Computed values

formula; space group; case; theory; remark; result
Pb2SnS2Te; P3m1; F substituting for S (next to 6 Pb), 1 in 8; PBE; -; "unit-cell edge length a 4.325 Å; c 10.56 Å; mean dopant–neighbour distance over the 6 closest atoms 3.016 Å; relative change in mean atomic volume -2.021 %"
(110) ordered Sc0.5In0.5N surface; No. 123; film 4.5 angstroms in thickness; PBEsol; -; "nearest-neighbor distance averaged over all atoms 2.179 Å; slab thickness between the outermost nuclei 2.375 Å; min. internuclear distance 2.086 Å"
SnSiS2TeSe; -; sheet; vdW-DF-C09; doubtful: it includes the strain energy of another functional's geometry; ΔE_mix vs. isostructural 2D SnSiS2Se2 and 2D SnSiS2Te2 -7.096 meV per atom
HfZrTi2Si8; Amm2; neutral Si vacancy (site 4 of 6), 36-atom cell; r2SCAN; -; "average outward displacement of the defect's nearest neighbors 0.001 Å; greatest distance moved by any host atom 0.105 Å"